First-principles data

| formula | symmetry | case | method | remark | result |
|---|---|---|---|---|---|
| Fe2Pd3Au(110) slab | No. 123 | thickness t = 3.9 Å | DFT (PBEsol) | - | workfunction 5.0 eV |
| beta-TaNO | No. 14 | Y substituting for Ta (Y_Ta), 1/8 substitution | MS1 | doubtful: it includes the strain energy of another functional's geometry | ΔE_sub 1.5 eV |
| CuPtF6 | P-1 | Cr substituting for Cu (site 1 of 2), 1 in 6 | hybrid DFT (HSE06) | doubtful | theoretical largest gap near EF 2.025 eV |
| Sr3SiO5 | No. 130 | Ga substituting for Si (Ga_Si), 1/4 substitution | hybrid DFT (HSE06) | doubtful: the run may have ended in a false, metastable or unconverged electronic or spin state | theoretical largest gap near EF 5.040 eV; theoretical ε(lowest unoccupied) − ε(highest occupied) 0.000 eV; maximum local spin moment 0.260 μB |
| ordered In0.8Ga0.2As0.2Sb0.8(100) slab | No. 119 | thickness t = 6.7 Å | hybrid DFT (HSE06) | - | ionization potential 4.9 eV |
| BaY3Ru | - | (001) film, about 13 Å thick (on the ordered crystal's own axes), with Ca for the outermost Ba | hybrid DFT (HSE06) | doubtful | workfunction 3.0 eV |
| NbPtSi | Pnma | (001) surface, 7.4 Å film | DFT (PBEsol) | - | theoretical band gap Eg 0.0 eV |
| Cr2MoCo5 | No. 65 | - | hybrid DFT (HSE06) | - | theoretical band gap Eg 0.0 eV |